Simulation summary

| Crystal | System | Method | Bader charge of the reacting Re atom at the transition state [e] | Bader charge of the reacting N atom at the transition state [e] | Bader charge of the reacting F atom at the transition state [e] |
|---|---|---|---|---|---|
| clean Re(0001) | etch step NF3(g) → F (on 1 Re) + NF2 (on 1 Re) (NF3 breaking its N-F bond), cell area 1.05 nm² | r²SCAN+rVV10 | -0.01 | 0.57 | -0.35 |